Simulation summary

crystal, system, functional, remark, result
substitutional Pd at a lattice site 4.5 Å below the stepped Rh(211) surface, -, r2SCAN+rVV10 on rescaled rev-vdW-DF2 geometries, the same calculation in rev-vdW-DF2 missed its lab check on pure metals; the slab may have a lower magnetic state, substitutional energy of Pd at the Rh site (μ_Pd and μ_Rh from the pure solids) 0.32 eV
amorphous In-Ga-Zn oxide (In:Ga:Zn = 3:1:1), "Zn atom (bonded to 4 O; 3.66 Å from the defect) at an O vacancy (charge 0; the missing O was bonded to 2 In and 2 Zn; nearest metals Zn at 1.6 Å, Zn at 1.8 Å, In at 1.8 Å, In at 2.5 Å and Zn at 3.7 Å)", HSE06 on r2SCAN geometries, such values missed their lab check; a learned potential made the glass, electric quadrupole interaction constant C_Q(⁶⁷Zn) -31.9 MHz
a-InGaZnO4 surface at a coverage of 6.9 OH/nm², "band of the bend of OH bonded to Ga and In (one mode per cell) at the reacting site after the step O-HfCl3* + H2O → O-HfCl2(OH)* + HCl (earlier: HfCl4 binds at O-H and loses Cl as HCl), cell covering 1.2 square nanometres", rev-vdW-DF2, "not checked against measurements; one small patch, and a learned potential made the glass; other bonds also changed, which the equation doesn't show; the product may have lower forms", out-of-plane IR intensity per cell 0.5 km/mol
(001)-oriented monoclinic HfO2 after surface hydroxylation (7.6 × 10¹⁴ OH/cm² in bridging sites), "surface Hf atom (bonded to 6 O, and to N of the adsorbate; 1.0 Å below the adsorbate-free surface's top heavy atom) beside intact adsorbed HfCp(NMe2)3, at a coverage of 0.95/nm²", r2SCAN ΔSCF on r2SCAN+rVV10 geometries, "its lab check passed, but had no case like this; partly dissociated, with a bond stretched by over 18%; at best metastable, as a reacted form is lower; less sure for a transition metal in a compound", "Hf 4f7/2 binding energy shift relative to the substrate peak 0.04 eV; ΔBE_initial(Hf 4f7/2) vs. substrate peak 0.05 eV; Hf 4f7/2 XPS shift due to final-state effects, measured from the substrate's own peak -0.01 eV"